Task: estimate the B3LYP-D4/C-PCM with 12 explicit outer waters result for aqueous [Ru(C2H6O7P2)(H2O)4] (octahedral, singlet, ligand bound by 2 phosphoryl O, protonated at alcohol O and phosphoryl O ×2; ligand, in any protonation state: 1-hydroxyethane-1,1-diphosphonate).
Answer: mean bond length from Ru to the ligand's phosphoryl O 2.147 Å, mean bond length from Ru to water 2.158 Å, number of hydrogen bonds donated to the outer waters 8 and number of hydrogen bonds accepted from the outer waters 8